Computed values

According to LDA (VWN), Be2AsI [P3m1, no. 156] has a directional harmonic mean hole mass ⟨1/m_h*⟩⁻¹ of 0.411 m₀.
According to DFT (LDA), Ba2SnSi2O8 [P4bm, no. 100] (remark: doubtful) has a directional harmonic mean hole mass ⟨1/m_h*⟩⁻¹ of 5.186 m₀.